{"compound": "Ta at the symmetric Σ5 (310)[001] tilt GB in Mo (bcc)", "system": "substituting for Mo, 6.37 solute atoms per nm²", "method": "PBEsol + Landauer transport", "remark": "the same calculation in r2SCAN missed its lab check on pure metals' clean boundaries; the solute hardly binds there; the solute's site lies off the boundary plane; may not be converged", "change in specific resistance relative to the clean grain boundary [fΩ m²]": 0.182, "resistance–area product (RA) [fΩ m²]": 0.820, "mean electron reflectivity [%]": 50.9, "Landauer G/A [×10¹⁵ S/m²]": 0.6207}
{"compound": "Cl-on-Al substitutional defect at a CsCl-type NiAl Σ5 (210)[001] symmetric tilt CSL boundary", "system": "with 1.36 solute atoms per square nanometre", "method": "r²SCAN + Landauer transport", "remark": "this method missed its lab check on pure metals' clean boundaries; may not be converged", "change in specific resistance relative to the clean grain boundary [fΩ m²]": 0.095, "resistance–area product (RA) [fΩ m²]": 0.912, "mean electron reflectivity [%]": 48.1, "Landauer G/A [×10¹⁵ S/m²]": 0.5277}